crystal; symmetry; case; expt.; theory; remark; result
BaSr4Ca8; C2/m; (100) surface, t_film = 6.3 Å; -; r²SCAN; -; surface energy 0.50 J/m²
In5AlAs2Sb4; Pm; Sn on the In site (site 1 of 5), 1 in every 10 substituted; -; GGA-PBEsol; doubtful; substitution energy 0.54 eV
Ca2La3Ir2; C2/m; (110) surface, t_film = 7.5 Å; -; r²SCAN; -; density of states within about 0.2 eV of the Fermi level 0.970 states/eV per atom
Hf5RuRh4; -; (110) surface slab, ≈9 Å thick, Rh → Ni substitution at the outermost Rh sites; -; GGA-PBEsol; -; "mean distance to the nearest neighbour 2.642 Å; height between the outermost atoms 6.885 Å; distance from a replaced site to the nearest atom of the rest of the film 2.522 Å"
TlTe; C2/c; Cd substituting for Tl, 1 in 16; -; GGA-PBEsol; doubtful; density of states within about 0.4 eV of the Fermi level 0.211 states/eV per atom
ZnCuS2; P-4m2; -; -; DFT-LDA; -; bulk modulus 92 GPa
MgCd3AsSe2I; P1; -; -; HSE; -; theoretical band gap 1.72 eV
CdZnS2; Pna21; (010) surface, 11.9 Å film; -; HISS; -; electron affinity 3.59 eV
MgNiF5; C2/c; neutral Mg-on-Ni antisite, supercell size: 28 atoms; -; r²SCAN; not the ground state; "net spin moment of the cell 2 μB; largest spin moment on one atom 0.666 μB"
Sc4AuAg2In; R-3m; -; -; r²SCAN+SOC; -; density of states within about 0.4 eV of the Fermi level 0.737 states/eV per atom
MnV4PtC2; Immm; -; -; AM05; doubtful: it includes the strain energy of another functional's geometry; formation energy -0.48 eV per atom
In6AlGa3P10; C2; -; -; GFN1-xTB (tight binding); -; volume 24.5 Å³ per atom
LiLaPtSn; F-43m; Pd on the Pt site, 1 in every 8 substituted; -; SOGGA11; doubtful: the cell isn't fully relaxed; substitution energy 0.40 eV
Pt6Al5In3Si; R3; -; -; r²SCAN; -; bulk modulus 156 GPa
SrGaSi; I41md; Ba substituting for Sr, 1 in 10; -; r²SCAN+SOC; doubtful: it includes the strain energy of another functional's geometry; substitution energy 0.26 eV
TiCu4; I4/m; -; a = 5.84, c = 3.62 Å (α, D1a, MoNi4 type); r²SCAN; -; "lattice constant a 5.803 Å; lattice constant c 3.658 Å; density 8.145 g/cm³; mean distance to the nearest neighbour 2.575 Å; shortest distance between two atoms 2.570 Å"